Calculated properties

- SSc2Te2 in No. 166: r2SCAN+rVV10 formation energy -1.6 eV per atom
- Pt2CuGa in P4/mmm: DFT (r2SCAN) formation energy -0.5 eV per atom
- FeTi2Te4 in C2/m: DFT (r2SCAN) (remark: doubtful: it includes the strain energy of another functional's geometry) formation energy -0.5 eV per atom
- hafnium zirconium niobium oxide Hf2ZrNbO8 in No. 12: MS2 (remark: doubtful: it includes the strain energy of another functional's geometry) formation energy -3.4 eV per atom
- cobalt rhenium selenide CoReSe4 in No. 65: DFT-PBEsol formation energy -0.1 eV per atom
- MoPdPt intermetallic in No. 65: DFT (LDA) formation energy -0.3 eV per atom
- As3Ge2Hg2P in No. 5: DFT (LDA) (remark: doubtful: it includes the strain energy of another functional's geometry) formation energy 0.0 eV per atom
- barium silver copper selenide BaAgCuSe2 in No. 67: SevenNet-l3i5+D3(BJ) (machine-learned potential) formation energy -0.8 eV per atom
- HfZrW4Mo2C6 in Pm: DFT-PBEsol formation energy -0.3 eV per atom
- CLaRe2Si2Y in No. 8: DFT-PBEsol formation energy -0.6 eV per atom
- Be3PbS3Se in No. 25: PET-OMat-S (machine-learned potential) formation energy -0.7 eV per atom
- MnCo7 intermetallic in No. 225: DFT (r2SCAN) (remark: doubtful: it includes the strain energy of another functional's geometry) formation energy 0.0 eV per atom
- cesium sodium tantalum oxide CsNaTa2O6 in No. 38: DFT (LDA) (remark: doubtful: it includes the strain energy of another functional's geometry) formation energy -2.9 eV per atom
- Fe7Co intermetallic in No. 47: DFT (r2SCAN) formation energy -0.1 eV per atom
- potassium titanium nitride K2TiN2 in No. 164: RPA@r2SCAN formation energy -0.4 eV per atom
- NbMo2C2 in R-3m: SevenNet-l3i5 (machine-learned potential) formation energy -0.3 eV per atom
- BiInLaSe4Tl in No. 10: SCAN (remark: doubtful: it includes the strain energy of another functional's geometry) formation energy -1.0 eV per atom
- Ta5VAu2 intermetallic in No. 115: MS-B86bl (remark: doubtful: it includes the strain energy of another functional's geometry) formation energy -0.1 eV per atom
- MgHfZrAg intermetallic in No. 99: RPA@r2SCAN formation energy -0.1 eV per atom
- C3OV6 in No. 146: DFT (r2SCAN) formation energy -0.9 eV per atom
- manganese silicon nitride in No. 194: hybrid DFT (HSE06) (remark: not the ground state) formation energy 0.0 eV per atom
- nickel hexachlorostannate in No. 148: optB88-vdW formation energy -1.0 eV per atom
- titanium cobalt silicide Ti2Co3Si in No. 194: DFT-PBEsol formation energy -0.7 eV per atom
- TaTiSe4 in P-3m1: rev-vdW-DF2 formation energy -1.0 eV per atom